[DFT (PBE)] ScGe₂SbTe₅ [P3m1], neutral vacancy on the Sb sublattice (VSb), supercell of 36 atoms (remark: doubtful: the moment doesn't fit the electron count, so bands are partly filled on this k-mesh): total magnetic moment per cell = 0.535 Bohr magnetons, largest local spin magnetic moment μ_spin = 0.069 Bohr magnetons
[DFT (PBEsol)] 3C-SiC [F-43m], Si-site Al (AlSi), on 1 of 16 sublattice sites (remark: doubtful): total magnetic moment per cell = 0.206 Bohr magnetons, largest local spin magnetic moment μ_spin = 0.007 Bohr magnetons
[DFT (r2SCAN)] beta-Y₂Si₂O₇ [C2/m], Si-site Ga (GaSi), 25% Ga-doped: total magnetic moment per cell = 1 Bohr magnetons, largest local spin magnetic moment μ_spin = 0.271 Bohr magnetons
[DFT (r2SCAN)] WNiSrBaO₆ [F-43m], Ba-site La (LaBa), on 1 of 4 sublattice sites: total magnetic moment per cell = 7 Bohr magnetons, largest local spin magnetic moment μ_spin = 1.628 Bohr magnetons
[DFT (r2SCAN)] BaB6 [Pm-3m], Cs substituting for Ba, 1 in 4 (remark: doubtful): total magnetic moment per cell = 0.337 Bohr magnetons, largest local spin magnetic moment μ_spin = 0.009 Bohr magnetons
[HSE03] Al₂AsSb [R3m], neutral vacancy on the Al sublattice (VAl) (next to 1 As and 3 Sb), supercell of 28 atoms (remark: doubtful): total magnetic moment per cell = 0.250 Bohr magnetons, largest local spin magnetic moment μ_spin = 0.025 Bohr magnetons
[mBJ] C [R-3m], Ga substituting for C, under +0.5% of biaxial strain in the (111) plane, 1 in 32 (remark: doubtful): total magnetic moment per cell = 0.356 Bohr magnetons, largest local spin magnetic moment μ_spin = 0.056 Bohr magnetons
[DFT (r2SCAN)] SiGe5N8 [Pm], neutral Ge vacancy (site 1 of 5), 28-atom cell: total magnetic moment per cell = 4 Bohr magnetons, largest local spin magnetic moment μ_spin = 0.398 Bohr magnetons
[BLYP] NbTaLi₂O₆ [R3], neutral vacancy on the Nb sublattice (VNb), supercell of 40 atoms: total magnetic moment per cell = 5 Bohr magnetons, largest local spin magnetic moment μ_spin = 0.947 Bohr magnetons
[r2SCANh] ZrLi₂TeO₆ [R3], Li-site Pb (PbLi) (site 2 of 2), 25% Pb-doped (remark: doubtful): total magnetic moment per cell = 0.998 Bohr magnetons
[DFT (PBEsol)] Ge₃N₄ [I-43d], neutral interstitial N (Nᵢ), supercell of 28 atoms: total magnetic moment per cell = 1 Bohr magnetons, largest local spin magnetic moment μ_spin = 0.464 Bohr magnetons
[DFT (PBE)] KTaO3 [Pm-3m], neutral K vacancy, 35-atom cell: total magnetic moment per cell = 0.991 Bohr magnetons, largest local spin magnetic moment μ_spin = 0.053 Bohr magnetons
[PBE0] ScInN2 [P3m1], Ti substituting for In (site 1 of 3), 1 in 9 (remark: doubtful): total magnetic moment per cell = 0.500 Bohr magnetons, largest local spin magnetic moment μ_spin = 0.203 Bohr magnetons
[DFT (PBEsol)] Cd₆S₅Se [P3m1], Se-site P (PSe), on 1 of 4 sublattice sites (remark: doubtful: the moment doesn't fit the electron count, so bands are partly filled on this k-mesh): total magnetic moment per cell = 0.556 Bohr magnetons, largest local spin magnetic moment μ_spin = 0.145 Bohr magnetons
[DFT (r2SCAN)] ZnMg₃O₄ [C2/m], Zn-site Au (AuZn), on 1 of 4 sublattice sites: total magnetic moment per cell = 1 Bohr magnetons, largest local spin magnetic moment μ_spin = 0.510 Bohr magnetons
[PBE+D4] Al₃GaO₆ [R3], neutral vacancy on the Ga sublattice (VGa), supercell of 40 atoms: total magnetic moment per cell = 3 Bohr magnetons, largest local spin magnetic moment μ_spin = 0.395 Bohr magnetons
[DFT (r2SCAN)] Sr₃LiSbO₆ [R-3c], Li-site Mn (MnLi), on 1 of 4 sublattice sites (remark: doubtful: the moment doesn't fit the electron count, so bands are partly filled on this k-mesh): total magnetic moment per cell = 4.519 Bohr magnetons, largest local spin magnetic moment μ_spin = 4.077 Bohr magnetons
[DFT-LDA] Na₃BN₂ [P2₁/c], neutral vacancy on the B sublattice (VB), supercell of 24 atoms (remark: doubtful: the moment doesn't fit the electron count, so bands are partly filled on this k-mesh): total magnetic moment per cell = 1.164 Bohr magnetons, largest local spin magnetic moment μ_spin = 0.757 Bohr magnetons
[DFT (PBEsol)] Cd₃Se₂Te [P3m1], neutral vacancy on the Cd sublattice (VCd) (site 4 of 6), supercell of 36 atoms (remark: doubtful): total magnetic moment per cell = 0.141 Bohr magnetons, largest local spin magnetic moment μ_spin = 0.013 Bohr magnetons
[DFT (PBE)] rock-salt RbI [Fm-3m], neutral vacancy on the I sublattice (VI), supercell of 32 atoms: total magnetic moment per cell = 0.967 Bohr magnetons, largest local spin magnetic moment μ_spin = 0.007 Bohr magnetons
[r2SCAN+D3(BJ)] Zn4SeS3 [P-43m], In substituting for Zn, 1 in 16: total magnetic moment per cell = 0.926 Bohr magnetons, largest local spin magnetic moment μ_spin = 0.166 Bohr magnetons
[DFT (PBE)] Li4SSe [R-3m], Bi substituting for S, 1 in 4 (remark: doubtful): total magnetic moment per cell = 0.925 Bohr magnetons, largest local spin magnetic moment μ_spin = 0.310 Bohr magnetons
[DFT (PBEsol)] SnGe₂N₄ [P2₁/m], Ge-site Ga (GaGe) (site 1 of 2), on 1 of 12 sublattice sites (remark: doubtful): total magnetic moment per cell = 0.195 Bohr magnetons, largest local spin magnetic moment μ_spin = 0.164 Bohr magnetons
[LDA+U] BiScO₃ [R3c], Sc-site Ti (TiSc), on 1 of 6 sublattice sites: total magnetic moment per cell = 1 Bohr magnetons, largest local spin magnetic moment μ_spin = 0.779 Bohr magnetons